Simulation summary

GaTe (gallium telluride) (space group P63/mmc) (constrained to the GaSe lattice) was studied in PBE+D3(BJ), where its mean nearest-neighbour (NN) spacing equals 2.477 Å and its mean bond length between the Te site and its 3 nearest neighbours equals 2.583 Å.
SnZnHf4 (space group C2/m) (ε_biax = +3% in the (001) plane, all other strains zero) was studied in GGA-PBEsol, where its mean nearest-neighbour (NN) spacing equals 2.979 Å, its min. Sn–1NN distance equals 3.030 Å and its maximum first-shell Sn–neighbour separation r_max equals 3.755 Å.
HfTi3 (space group P63/mmc) (constrained to the Ti3Al lattice) was studied in r²SCAN, where its mean nearest-neighbour (NN) spacing equals 2.817 Å and its mean bond length between the Hf site and its 12 nearest neighbours equals 2.874 Å.
Within GGA-PBEsol, Pt3PdSi4 (space group Pm) (+2% biaxial strain in the (010) plane, other dimensions held) is found to have a mean nearest-neighbour (NN) spacing of 2.442 Å, a min. Pd–1NN distance of 2.446 Å and a maximum first-shell Pd–neighbour separation r_max of 2.942 Å.
AuPd3 (space group Pm-3m) (on the lattice of AuCu3) was studied in GGA-PBEsol, where its mean nearest-neighbour (NN) spacing equals 2.626 Å and its mean bond length between the Pd site and its 12 nearest neighbours equals 2.626 Å.
Within GGA-PBEsol, NiTiSi2 (space group P4/mmm) (ε_biax = +2% in the (001) plane, all other strains zero) is found to have a mean nearest-neighbour (NN) spacing of 2.603 Å, a min. Si–1NN distance of 2.603 Å and a maximum first-shell Si–neighbour separation r_max of 2.724 Å.
L12 Rh3Ti (constrained to the HfRh3 lattice) was studied in GGA-PBEsol, where its mean nearest-neighbour (NN) spacing equals 2.750 Å and its mean bond length between the Ti site and its 12 nearest neighbours equals 2.750 Å.
Within GGA-PBEsol, RbN2 (space group I4/mmm) (ε_biax = +1.5% in the (100) plane, all other strains zero) is found to have a mean nearest-neighbour (NN) spacing of 1.744 Å, a min. N–1NN distance of 1.175 Å and a maximum first-shell N–neighbour separation r_max of 1.175 Å.
Within r²SCAN, Ga6AsSb5 (space group Cm) (shear strain of +1.5% between the [001] and [010] directions) is found to have a mean nearest-neighbour (NN) spacing of 2.589 Å, a min. As–1NN distance of 2.489 Å and a maximum first-shell As–neighbour separation r_max of 2.543 Å.
Within GGA-PBE, Sn2CuAgNi4 (space group R-3m) (uniaxial [1-100] strain of +2.4%, laterally clamped) is found to have a mean nearest-neighbour (NN) spacing of 2.578 Å, a min. Cu–1NN distance of 2.532 Å and a maximum first-shell Cu–neighbour separation r_max of 2.681 Å.
GaLi3 (space group Fm-3m) was studied in GGA-PBEsol (remark: doubtful), where its mean nearest-neighbour (NN) spacing equals 2.722 Å, its lattice constant a equals 6.285 Å and its mean bond length between the Ga site and its 8 nearest neighbours equals 2.722 Å.
Within GGA-PBEsol, Hf2TaZrN4 (space group R-3m) (constrained to the ZrTaNb2N4 lattice) is found to have a mean nearest-neighbour (NN) spacing of 2.198 Å and a mean bond length between the Hf site and its 6 nearest neighbours of 2.197 Å.
Within PBE+D3(BJ), W4S7Se (space group P3m1) (+2.4% biaxial strain in the (0001) plane, other dimensions held) is found to have a mean nearest-neighbour (NN) spacing of 2.436 Å, a min. W–1NN distance of 2.420 Å and a maximum first-shell W–neighbour separation r_max of 2.535 Å.
Al2BiLaO6 (space group R32) (shear strain of +1.12% between the [1-100] and [0001] directions) was studied in GGA-PBEsol (remark: doubtful: the cells may differ in a second way, such as a distortion that only some of them made, so their differences needn't come from the stated change), where its mean nearest-neighbour (NN) spacing equals 2.000 Å.
Within PBE+D3(BJ), trigonal tellurium (space group P3221) ([1-100] axis strained uniaxially by -0.5%) (remark: doubtful) is found to have a mean nearest-neighbour (NN) spacing of 2.915 Å, a min. Te–1NN distance of 2.915 Å and a maximum first-shell Te–neighbour separation r_max of 2.916 Å.
CdGeS2 (space group I4/mcm) (uniaxial [001] strain of +2.25%, laterally clamped) was studied in PBE+D3(BJ), where its mean nearest-neighbour (NN) spacing equals 2.464 Å, its min. Cd–1NN distance equals 2.983 Å and its maximum first-shell Cd–neighbour separation r_max equals 2.983 Å.